1. YCu4In (space group F-43m): r2SCAN atomic volume 15 Å^3/atom
2. NaScTi2O6 (space group P21/m): HSE06 atomic volume 10 Å^3/atom
3. hexagonal intermetallic AcPdBi (space group P6$_{3}$mc): r2SCAN atomic volume 29 Å^3/atom
4. CaClF3 (space group Amm2): r2SCAN atomic volume 17 Å^3/atom